Computed values

the reaction CHCHCHCHCCHC* + O* → CHCCHCHCCHC* + OH* on Ru(10-11) by harmonic transition-state theory on rev-vdW-DF2 (remark: this method missed its lab check on barriers) → log10 of the forward rate constant in s⁻¹ (200 °C, per site at unit coverages) -0.2, log10 of the forward rate constant in s⁻¹ (300 °C, per site at unit coverages) 2.2, log10 of the forward rate constant in s⁻¹ (400 °C, per site at unit coverages) 3.8, log10 of the backward rate constant in s⁻¹ (300 °C, per site at unit coverages) 2.8
surface reaction cyclo[C(CH₂CH₃)(SiH₂)CHCHCHCH]* → cyclo[C(CH₂CH₃)(SiH)CHCHCHCH]* + H* on a δ-Ni₂Si(100) surface terminated by Ni (axes chosen so that b < a < c) by harmonic transition-state theory on rev-vdW-DF2 (remark: this method missed its lab check on barriers) → log10 of the forward rate constant in s⁻¹ (200 °C) 11.7, log10 of the forward rate constant in s⁻¹ (300 °C) 12.0, log10 of the forward rate constant in s⁻¹ (400 °C) 12.3, log10 of the backward rate constant in s⁻¹ (300 °C, per site at unit coverages) 11.6
Co(CH₂CHCH₂)* + H* -> Co* + CH₃CHCH₂* on CoSi(100) (Co/Si termination) by harmonic transition-state theory on rev-vdW-DF2 (remark: this method missed its lab check on barriers; the saddle is only one stage's, and another may be higher; DFT didn't follow the whole path; the saddle is mainly another motion than the bond's breaking) → log10 of the forward rate constant in s⁻¹ (200 °C, per site at unit coverages) 2.0, log10 of the forward rate constant in s⁻¹ (300 °C, per site at unit coverages) 3.9, log10 of the forward rate constant in s⁻¹ (400 °C, per site at unit coverages) 5.3, log10 of the backward rate constant in s⁻¹ (300 °C, per site at unit coverages) 8.8
CH₃CHNCH₃(ads) → CH₃CNCH₃(ads) + H(ads) on the Cu(111) surface by harmonic transition-state theory on r²SCAN+rVV10//rev-vdW-DF2 (remark: the same calculation in rev-vdW-DF2 missed its lab check on barriers) → log10 of the forward rate constant in s⁻¹ (200 °C) 4.8, log10 of the forward rate constant in s⁻¹ (300 °C) 6.2, log10 of the forward rate constant in s⁻¹ (400 °C) 7.2, log10 of the backward rate constant in s⁻¹ (300 °C, per site at unit coverages) 6.6, log10 of the reaction probability per collision from the gas (300 °C) -2.3
Cl loss from SiH₂Cl₂* to give SiH₂Cl* and Cl* on Si-terminated C49-TiSi₂(021) (a axis shortest, b axis longest) by harmonic transition-state theory on r²SCAN+rVV10//rev-vdW-DF2 (remark: the same calculation in rev-vdW-DF2 missed its lab check on barriers; DFT didn't follow the whole path) → log10 of the forward rate constant in s⁻¹ (200 °C) 7.5, log10 of the forward rate constant in s⁻¹ (300 °C) 8.2, log10 of the forward rate constant in s⁻¹ (400 °C) 8.7, log10 of the backward rate constant in s⁻¹ (300 °C, per site at unit coverages) -3.2, log10 of the reaction probability per collision from the gas (300 °C) -4.9
conversion of adsorbed HCOOH and adsorbed fluorine into adsorbed HCOO and adsorbed HF on Mo(110) by harmonic transition-state theory on optB88-vdW//rev-vdW-DF2 (remark: the same calculation in rev-vdW-DF2 missed its lab check on barriers) → log10 of the forward rate constant in s⁻¹ (200 °C, per site at unit coverages) 8.3, log10 of the forward rate constant in s⁻¹ (300 °C, per site at unit coverages) 9.5, log10 of the forward rate constant in s⁻¹ (400 °C, per site at unit coverages) 10.3, log10 of the backward rate constant in s⁻¹ (300 °C, per site at unit coverages) 13.1
CCN(ads) → C2(ads) + N(ads) on the Rh(111) surface by harmonic transition-state theory on optB88-vdW//rev-vdW-DF2 (remark: the same calculation in rev-vdW-DF2 missed its lab check on barriers) → log10 of the forward rate constant in s⁻¹ (200 °C) -11.2, log10 of the forward rate constant in s⁻¹ (300 °C) -7.2, log10 of the forward rate constant in s⁻¹ (400 °C) -4.3, log10 of the backward rate constant in s⁻¹ (300 °C, per site at unit coverages) -3.2
Ta(NH)F₃* dissociation to TaNF₃* + H* over ε-TaN(101̄1) with N termination by harmonic transition-state theory on RPBE//rev-vdW-DF2 → log10 of the forward rate constant in s⁻¹ (200 °C) 1.7, log10 of the forward rate constant in s⁻¹ (300 °C) 3.7, log10 of the forward rate constant in s⁻¹ (400 °C) 5.1, log10 of the backward rate constant in s⁻¹ (300 °C, per site at unit coverages) -1.1
reaction Ti(N(CH3)2)2(C2H5)Cl* → Ti(N(CH3)2)2(C2H4)Cl* + H* on Al-terminated Al3Ti(110) by harmonic transition-state theory on optB88-vdW//rev-vdW-DF2 (remark: the same calculation in rev-vdW-DF2 missed its lab check on barriers; further bonds break past the saddle) → log10 of the forward rate constant in s⁻¹ (200 °C) 8.2, log10 of the forward rate constant in s⁻¹ (300 °C) 8.9, log10 of the forward rate constant in s⁻¹ (400 °C) 9.5, log10 of the backward rate constant in s⁻¹ (300 °C, per site at unit coverages) 11.9
Ta(CH₃CH(CH₂)CH₃)I4* → Ta(CH₃C(CH₂)CH₃)I4* + H* on the Al-terminated Al₃Ta(110) surface by harmonic transition-state theory on optB88-vdW//rev-vdW-DF2 (remark: the same calculation in rev-vdW-DF2 missed its lab check on barriers) → log10 of the forward rate constant in s⁻¹ (200 °C) 1.6, log10 of the forward rate constant in s⁻¹ (300 °C) 3.6, log10 of the forward rate constant in s⁻¹ (400 °C) 5.1, log10 of the backward rate constant in s⁻¹ (300 °C, per site at unit coverages) 8.8
reaction AlH(N(CH3)2)2* → AlH(N(CH3)2)* + N(CH3)2* on Al/Sc-terminated Al3Sc(111) by harmonic transition-state theory on RPBE//rev-vdW-DF2 → log10 of the forward rate constant in s⁻¹ (200 °C) 5.3, log10 of the forward rate constant in s⁻¹ (300 °C) 6.7, log10 of the forward rate constant in s⁻¹ (400 °C) 7.7, log10 of the backward rate constant in s⁻¹ (300 °C, per site at unit coverages) 9.6, log10 of the reaction probability per collision from the gas (300 °C) -4.0
the reaction CH3O* → HCHO* + H* on Ni/Si-terminated NiSi(111) by harmonic transition-state theory on rev-vdW-DF2 (remark: this method missed its lab check on barriers) → log10 of the forward rate constant in s⁻¹ (200 °C) -2.8, log10 of the forward rate constant in s⁻¹ (300 °C) -0.2, log10 of the forward rate constant in s⁻¹ (400 °C) 1.7, log10 of the backward rate constant in s⁻¹ (300 °C, per site at unit coverages) -0.9
H-loss step CHNH₂* → CHNH* + H* on the ScSi(010) slab (Sc/Si-terminated, bulk cell edges c < a < b) by harmonic transition-state theory on r²SCAN+rVV10//rev-vdW-DF2 (remark: the same calculation in rev-vdW-DF2 missed its lab check on barriers) → log10 of the forward rate constant in s⁻¹ (200 °C) 6.4, log10 of the forward rate constant in s⁻¹ (300 °C) 7.7, log10 of the forward rate constant in s⁻¹ (400 °C) 8.6, log10 of the backward rate constant in s⁻¹ (300 °C, per site at unit coverages) -0.9
bond scission in MoO(NH)(OH)* to give MoO(NH)* and OH* on a β-Mo₂N(001) slab terminated by Mo and N atoms by harmonic transition-state theory on RPBE//rev-vdW-DF2 (remark: the program warned about an electronic state) → log10 of the forward rate constant in s⁻¹ (200 °C) 7.7, log10 of the forward rate constant in s⁻¹ (300 °C) 8.6, log10 of the forward rate constant in s⁻¹ (400 °C) 9.3, log10 of the backward rate constant in s⁻¹ (300 °C, per site at unit coverages) 8.6
the reaction H2O* → OH* + H* on Si-terminated tetragonal MoSi2(112) by harmonic transition-state theory on r²SCAN+rVV10//rev-vdW-DF2 (remark: the same calculation in rev-vdW-DF2 missed its lab check on barriers) → log10 of the forward rate constant in s⁻¹ (200 °C) 9.0, log10 of the forward rate constant in s⁻¹ (300 °C) 9.5, log10 of the forward rate constant in s⁻¹ (400 °C) 9.8, log10 of the backward rate constant in s⁻¹ (300 °C, per site at unit coverages) -4.2, log10 of the reaction probability per collision from the gas (300 °C) -1.3
dissociation of adsorbed C₂H₆ into 2 adsorbed CH₃ on Ir(111) by harmonic transition-state theory on optB88-vdW//rev-vdW-DF2 (remark: the same calculation in rev-vdW-DF2 missed its lab check on barriers; only an estimate, as no saddle converged) → log10 of the forward rate constant in s⁻¹ (200 °C) -8.1, log10 of the forward rate constant in s⁻¹ (300 °C) -4.9, log10 of the forward rate constant in s⁻¹ (400 °C) -2.7, log10 of the backward rate constant in s⁻¹ (300 °C, per site at unit coverages) -5.0, log10 of the reaction probability per collision from the gas (300 °C) -16.4
decomposition of surface-bound CH₃C(CH₃)CH₃ to CH₃C(CH₂)CH₃* and H* on Ru/Si-terminated CsCl-type RuSi (110) by harmonic transition-state theory on r²SCAN+rVV10//rev-vdW-DF2 (remark: the same calculation in rev-vdW-DF2 missed its lab check on barriers) → log10 of the forward rate constant in s⁻¹ (200 °C) 9.9, log10 of the forward rate constant in s⁻¹ (300 °C) 10.7, log10 of the forward rate constant in s⁻¹ (400 °C) 11.2, log10 of the backward rate constant in s⁻¹ (300 °C, per site at unit coverages) 8.3
C–N bond scission of adsorbed CN to C* and N* on W(110) by harmonic transition-state theory on optB88-vdW//rev-vdW-DF2 (remark: the same calculation in rev-vdW-DF2 missed its lab check on barriers) → log10 of the forward rate constant in s⁻¹ (200 °C) -2.1, log10 of the forward rate constant in s⁻¹ (300 °C) 0.6, log10 of the forward rate constant in s⁻¹ (400 °C) 2.5, log10 of the backward rate constant in s⁻¹ (300 °C, per site at unit coverages) -5.3
the reaction AlClI2* → AlClI* + I* on Al/Ir-terminated IrAl(110) by harmonic transition-state theory on optB88-vdW//rev-vdW-DF2 (remark: the same calculation in rev-vdW-DF2 missed its lab check on barriers) → log10 of the forward rate constant in s⁻¹ (200 °C) 11.9, log10 of the forward rate constant in s⁻¹ (300 °C) 11.9, log10 of the forward rate constant in s⁻¹ (400 °C) 12.0, log10 of the backward rate constant in s⁻¹ (300 °C, per site at unit coverages) 12.1, log10 of the reaction probability per collision from the gas (300 °C) 0.0
protonation of adsorbed acac by H₂O* to form Hacac* and OH* on Co(0001), Hacac: acetylacetone (enol), acac: acetylacetonate by harmonic transition-state theory on rev-vdW-DF2 (remark: this method missed its lab check on barriers) → log10 of the forward rate constant in s⁻¹ (200 °C, per site at unit coverages) 9.6, log10 of the forward rate constant in s⁻¹ (300 °C, per site at unit coverages) 9.9, log10 of the forward rate constant in s⁻¹ (400 °C, per site at unit coverages) 10.2, log10 of the backward rate constant in s⁻¹ (300 °C, per site at unit coverages) 11.2
the reaction SiH3SiH2SiH2* → SiH3SiH2* + SiH2* on Si-terminated Mo3Si(110) by harmonic transition-state theory on r²SCAN+rVV10//rev-vdW-DF2 (remark: the same calculation in rev-vdW-DF2 missed its lab check on barriers; an adsorbate has partly split; further bonds break past the saddle) → log10 of the forward rate constant in s⁻¹ (200 °C) 10.1, log10 of the forward rate constant in s⁻¹ (300 °C) 10.4, log10 of the forward rate constant in s⁻¹ (400 °C) 10.6, log10 of the backward rate constant in s⁻¹ (300 °C, per site at unit coverages) 2.3
reaction NH* + O* → OH* + N* on Si-terminated MnP-type RhSi(011) (axes b < a < c) by harmonic transition-state theory on rev-vdW-DF2 (remark: this method missed its lab check on barriers; a lower minimum lies just before the saddle) → log10 of the forward rate constant in s⁻¹ (200 °C, per site at unit coverages) 13.0, log10 of the forward rate constant in s⁻¹ (300 °C, per site at unit coverages) 13.1, log10 of the forward rate constant in s⁻¹ (400 °C, per site at unit coverages) 13.1
the reaction C2H4* → CH2CH* + H* on Si-terminated tetragonal WSi2(112) by harmonic transition-state theory on rev-vdW-DF2 (remark: this method missed its lab check on barriers) → log10 of the forward rate constant in s⁻¹ (200 °C) 1.8, log10 of the forward rate constant in s⁻¹ (300 °C) 3.7, log10 of the forward rate constant in s⁻¹ (400 °C) 5.1, log10 of the backward rate constant in s⁻¹ (300 °C, per site at unit coverages) 4.0, log10 of the reaction probability per collision from the gas (300 °C) -1.7
reaction AlH3(N(CH3)3)* → AlH2(N(CH3)3)* + H* on Al/Ni-terminated NiAl(110) precovered with 3.2 CH2CHCH2 per nm², 0.94 nm² cell by harmonic transition-state theory on optB88-vdW//rev-vdW-DF2 (remark: the same calculation in rev-vdW-DF2 missed its lab check on clean surfaces' barriers; may be too fast, as any rise to the separated fragments isn't counted) → log10 of the forward rate constant in s⁻¹ (200 °C) 11.3, log10 of the forward rate constant in s⁻¹ (300 °C) 11.6, log10 of the forward rate constant in s⁻¹ (400 °C) 11.8, log10 of the reaction probability per collision from the gas (300 °C, if the layer doesn't block it) 0.0